LaRhSi in P2₁/c was studied in r2SCAN, where its field gradient Vzz (La) equals -3.22 ×10²¹ V/m², its field gradient's asymmetry (La) equals 0.63, its quadrupole coupling size (La) equals 16.0 MHz, its highest NQR line (La) equals 3.29 MHz, its field gradient Vzz (Rh) equals 18.3 ×10²¹ V/m² and its field gradient's asymmetry (Rh) equals 0.38.

LaSc₃Cu₈ in P3m1 was studied in r2SCAN, where its field gradient Vzz (La) equals -3.60 ×10²¹ V/m², its field gradient's asymmetry (La) equals 0.00, its quadrupole coupling size (La) equals 17.9 MHz and its highest NQR line (La) equals 3.84 MHz.

Within r2SCAN, Sr₂YVO₆ in C2/m is found to have a field gradient Vzz (Sr) of -3.64 ×10²¹ V/m², a field gradient's asymmetry (Sr) of 0.62, a quadrupole coupling size (Sr) of 26.9 MHz, a highest NQR line (Sr) of 4.34 MHz, a field gradient Vzz (Y) of -2.28 ×10²¹ V/m² and a field gradient's asymmetry (Y) of 0.53.

SnNbF₆ in C2/m was studied in r2SCAN, where its field gradient Vzz (Sn) equals 2.45 ×10²¹ V/m², its field gradient's asymmetry (Sn) equals 0.89, its field gradient Vzz (Nb) equals -12.5 ×10²¹ V/m², its field gradient's asymmetry (Nb) equals 0.49, its quadrupole coupling size (Nb) equals 96.6 MHz and its highest NQR line (Nb) equals 15.8 MHz.